First-principles data

## monoclinic LuScGe2O7 in C2
PBEsol results
static dielectric constant: 12.6

## orthorhombic HZnOF in Pnma
PBEsol results
formation enthalpy: -1.65 eV per atom

## tetragonal ordered In0.5Ga0.25Al0.25As in P-4m2, in the unit cell of In2GaAlSb4
r2SCAN results
wavenumber of the lowest-lying optical phonon at the Brillouin zone centre (negative if imaginary): 49.75 1/cm

## Nb3Mo5 in Im-3m
PET-OMAD-S (machine-learned potential) results
polycrystalline longitudinal elastic wave velocity vl: 5.627 km s⁻¹
transverse acoustic velocity vT in polycrystalline form: 2.675 km s⁻¹
θD from elastic constants: 355.2 K

## orthorhombic NiAsS (nickel arsenide sulfide) in Pmn21
HSE03+SOC results
near-Fermi-level density of states (DOS, window half-width ≈ 0.2 eV): 0.510 states/eV per atom

## rhombohedral ordered Hg0.5Cd0.5S0.5Se0.5 in R3m
PET-MAD-S 1.6 (machine-learned potential) results
wavenumber of the lowest-lying optical phonon at the Brillouin zone centre (negative if imaginary): 27.33 1/cm
directionally averaged lattice thermal conductivity κL at 300 K: 1.183 W/m-K
300 K lattice thermal conductivity (LTC) transverse to the c axis: 1.319 W/m-K
κph ∥ c at 300 K: 0.911 W/m-K
average κL at 300 K (isotopically pure): 1.191 W/m-K

## ZnPd2Cu in Fm-3m, +0.8% biaxial strain in the (110) plane
r2SCAN results
average volume per atom: 13.6 A^3/atom

## tetragonal LaMgPtGe2 in I-4m2
HSE06 results
formation enthalpy: -0.93 eV per atom

## rhombohedral WAl5 in R32, under uniaxial strain of +1.2% in the [1-100] direction
PBEsol+SOC results
near-Fermi-level density of states (DOS, window half-width ≈ 0.2 eV): 0.264 states/eV per atom

## cubic Ba2ErPO6 in Fm-3m, under uniaxial strain of +1.6% in the [110] direction
PET-OMat-S (machine-learned potential) results
total energy per atom referenced to zero strain: 2.447 meV/atom
uniaxial tensile stress (negative in compression): 3.691 GPa

## monoclinic MnVCo6In4 in C2/m
SevenNet-0 (machine-learned potential) results
formation enthalpy: 0.04 eV per atom

## NbTaMo4 in Cmmm, +4.5% shear strain between [100] and [001]
vdW-DF2 results
near-Fermi-level density of states (DOS, window half-width ≈ 0.2 eV): 0.493 states/eV per atom
total energy per atom referenced to zero strain: 13.56 meV/atom
shear stress: 5.388 GPa

## tetragonal AgZnGa6 in P4/mmm
HSE06 results
near-Fermi-level density of states (DOS, window half-width ≈ 0.2 eV): 0.295 states/eV per atom

## tetragonal Ru3CdSiGe in I4/mmm
r2SCAN results
formation enthalpy: -0.22 eV per atom

## cubic KBaSb in F-43m
r2SCAN results
wavenumber of the lowest-lying optical phonon at the Brillouin zone centre (negative if imaginary): 93.05 1/cm
directionally averaged lattice thermal conductivity κL at 300 K: 2.934 W/m-K
average κL at 300 K (isotopically pure): 2.946 W/m-K

## orthorhombic WTi2C3 in Amm2
r2SCAN results
density: 8.200 g cm⁻³
average nearest-neighbor distance ⟨dNN⟩: 2.182 Å
a-axis length: 2.761 Å
lattice constant b: 2.965 Å
lattice parameter c: 15.62 Å
average of the 6 shortest interatomic distances from the Ti site: 2.220 Å

## CsKSe in F-43m
r2SCAN+D3(BJ) results
computed energy gap: 2.25 eV

## tetragonal LaEr2Al in P4/mmm
MACE-MPA-0 (machine-learned potential) results
remark: without LO-TO splitting
highest optical phonon frequency at Γ: 219 1/cm

## trigonal Ti5W4 in P-3m1
HISS results
computed energy gap: 0.00 eV

## triclinic MgZrPbO5 in P-1
PBEsol results
remark: doubtful
mh* (harmonic average over directions): 2.407 m_e

## trigonal ordered Cs0.5K0.5Se0.5S0.5 in P3m1
rMS-RPBEl results
average volume per atom: 42.6 A^3/atom

## tetragonal ordered Zn2AsI0.5Br0.5 in I-4, (100) in-plane biaxial strain of -0.8%
r2SCAN results
average volume per atom: 26.0 A^3/atom

## monoclinic NbAs2 (niobium diarsenide) in C2/m, (001) in-plane biaxial strain of +1%
r2SCANh+SOC results
total energy per atom referenced to zero strain: 3.327 meV/atom
average in-plane stress (tensile positive): 2.958 GPa

## TiSi3C4 in P-4m2
r2SCAN results
remark: without LO-TO splitting
highest optical phonon frequency at Γ: 874 1/cm